{"formula": "Li2CuAl", "sg": "F-43m", "xc": "DFT-r2SCAN", "magnetic moment per atom [Bohr magnetons per atom]": 0.0}
{"formula": "rutile SnO2", "sg": "P4_2/mnm", "xc": "HSE06, with r2SCAN's spin-orbit correction", "theoretical bandgap of the PV cell absorber [eV]": 2.85, "expt.": "band gap = 3.5 eV (rutile)"}
{"formula": "V4O7", "sg": "P-1", "xc": "r2SCAN+U", "maximum local magnetic moment [Bohr magnetons]": 1.43, "magnetization [T]": 0.63, "ferromagnetic stabilization energy relative to the lowest competing magnetic order [meV per magnetic atom]": 7}
{"formula": "ThCN", "sg": "C2/m", "xc": "DFT-r2SCAN", "magnetic moment per atom [Bohr magnetons per atom]": 0.0}
{"formula": "GaTiTaO6", "sg": "P42nm", "xc": "DFT-r2SCAN", "modulus of rigidity (G) [GPa]": 115.6, "modulus of elasticity in tension [GPa]": 298}
{"formula": "CaMnSe2", "sg": "R-3m", "xc": "r2SCAN+rVV10", "D_calc [g cm⁻³]": 4.63, "decomposition energy ΔEd (compound minus competing phases) [meV/atom]": 54, "crystal binding energy relative to isolated atoms [eV atom⁻¹]": 4.35}
{"formula": "CaNi4As3", "sg": "P4/mmm", "xc": "DFT-r2SCAN", "D_calc [g cm⁻³]": 6.85, "decomposition energy ΔEd (compound minus competing phases) [meV/atom]": 48, "crystal binding energy relative to isolated atoms [eV atom⁻¹]": 4.18, "total density of states (TDOS) at EF [per eV per atom]": 0.70}
{"formula": "BiCu3Ni4O12", "sg": "Im-3", "xc": "DFT-r2SCAN", "volume [Å^3/atom]": 9}
{"formula": "TlBa2Cr2F11", "sg": "I4/mmm", "xc": "r2SCAN+DMFT at 600 K", "magnetic-ion contribution to the states at the poorer edge of that gap [%]": 86}
{"formula": "Li2AgF3", "sg": "P-3m1", "xc": "the RPA on the bulk modulus (on r2SCAN's orbitals)", "random phase approximation (RPA) bulk modulus B [GPa]": 74}
{"formula": "Zn2SnS4", "sg": "I-4", "xc": "DFT-r2SCAN", "theoretical band gap [eV]": 1.9}
{"formula": "VCo2Pd", "sg": "R-3m", "xc": "DFT-r2SCAN", "D_calc [g cm⁻³]": 9.28, "decomposition energy ΔEd (compound minus competing phases) [meV/atom]": 85, "crystal binding energy relative to isolated atoms [eV atom⁻¹]": 4.63, "total density of states (TDOS) at EF [per eV per atom]": 0.58}
{"formula": "Ba3Zr2O7", "sg": "I4/mmm", "xc": "DFT-HSE06", "theoretical Eg^dir [eV]": 4.85}
{"formula": "V2GaN", "sg": "P6_3/mmc", "case": "temperature: 300", "xc": "Boltzmann equation in PBEsol", "remark": "without scattering by electrons; metallic, and in good metals electrons carry most of the heat; the lattice part leaves out scattering by electrons, so may be too high", "mean κL at room temperature (BTE, PBEsol) [W/m-K]": 15.96, "lowest directional κL at room temperature from the PBEsol phonon Boltzmann transport equation [W/m-K]": 10.29, "ratio of κph in the most conductive direction to that in the least conductive (300 K, Boltzmann equation, PBEsol)": 1.83}
{"formula": "SbSeBr(102) surface", "sg": "Pnma", "xc": "r2SCAN+rVV10", "surface energy [J m⁻²]": 0.2}
{"formula": "ZnNi2O3(O2)", "sg": "C2/m", "xc": "DFT-r2SCAN", "D_calc [g cm⁻³]": 5.14, "decomposition energy ΔEd (compound minus competing phases) [meV/atom]": 140, "crystal binding energy relative to isolated atoms [eV atom⁻¹]": 4.10, "total density of states (TDOS) at EF [per eV per atom]": 0.12}
{"formula": "Fe5B3(112) surface", "sg": "I4/mcm", "xc": "DFT-r2SCAN", "surface energy [J m⁻²]": 2.7}
{"formula": "MgInAlTe4", "sg": "I-4", "xc": "HSE06 with spin-orbit coupling", "HSE06 band-gap energy (SOC included) [eV]": 1.90, "ΔSO (HSE06+SOC) [eV]": 0.870, "spin splitting at the top of the valence band with the HSE06 hybrid functional [meV]": 0.000, "linear spin-splitting coefficient at the valence band maximum (HSE06) [eV Å]": 0.16, "HSE06 Rashba fraction of the VBM spin texture [%]": 0.00, "fraction of the valence-band-edge spin texture along a single axis (HSE06) [%]": 52}
{"formula": "GdBi3Fe4O12", "sg": "Pm", "xc": "r2SCAN+U", "K0 [GPa]": 182}
{"formula": "SrIr2GaSi", "sg": "P4/nmm", "xc": "DFT-r2SCAN", "D_calc [g cm⁻³]": 10.48, "decomposition energy ΔEd (compound minus competing phases) [meV/atom]": 4, "crystal binding energy relative to isolated atoms [eV atom⁻¹]": 5.54, "total density of states (TDOS) at EF [per eV per atom]": 0.34}
{"formula": "GaOF", "sg": "P4_12_12", "xc": "G₀W₀@r2SCAN, before the exciton", "theoretical Eg (G0W0, no excitonic correction) [eV]": 5.95}
{"formula": "Na5GaGe2(110) surface", "sg": "P2_1/m", "xc": "DFT-r2SCAN", "surface energy [J m⁻²]": 0.4}
{"formula": "Sr3Sc2O6", "sg": "I4/mmm", "xc": "AFQMC on cohesion (with the RPA's size correction)", "AFQMC cohesive energy [eV atom⁻¹]": 6.00, "ratio of the correlation contribution to the total cohesive energy [%]": 33}
{"formula": "NiThO3", "sg": "Pnma", "xc": "r2SCAN+U", "magnetic moment per atom [Bohr magnetons per atom]": 0.0}
{"formula": "Fe5Ge2", "sg": "R-3m", "xc": "DFT-r2SCAN", "volume [Å^3/atom]": 12}
{"formula": "Gd3Te4", "sg": "I4/mmm", "xc": "r2SCAN+rVV10", "theoretical band gap [eV]": 0.0}
{"formula": "Mg5P8", "sg": "C2/m", "xc": "DFT-r2SCAN", "magnetic moment per atom [Bohr magnetons per atom]": 0.0}
{"formula": "TaMoN", "sg": "P4/nmm", "xc": "linear response in r2SCAN", "electron-phonon coupling constant λ (r2SCAN)": 0.41}
{"formula": "RhB", "sg": "P63/mmc", "xc": "the RPA on formation and cohesion (on r2SCAN's orbitals)", "RPA cohesive energy [eV atom⁻¹]": 5.97, "random-phase-approximation (RPA) formation energy [eV atom⁻¹]": -0.35}
{"formula": "Na2AgAs", "sg": "Cmcm", "xc": "HSE06 with spin-orbit coupling", "HSE06 direct–fundamental gap difference including SOC [eV]": 0.00, "HSE06 energy gap without minus with spin-orbit interaction [eV]": 0.02}
{"formula": "trigonal Y2O2S", "xc": "DFT-r2SCAN", "D_calc [g cm⁻³]": 4.89, "decomposition energy ΔEd (compound minus competing phases) [meV/atom]": -105, "crystal binding energy relative to isolated atoms [eV atom⁻¹]": 6.89, "expt.": "density = 4.9 g/cm³ (hexagonal)"}
{"formula": "CuTaO3", "sg": "C2/m", "xc": "r2SCAN+U", "D_calc [g cm⁻³]": 7.06, "decomposition energy ΔEd (compound minus competing phases) [meV/atom]": 29}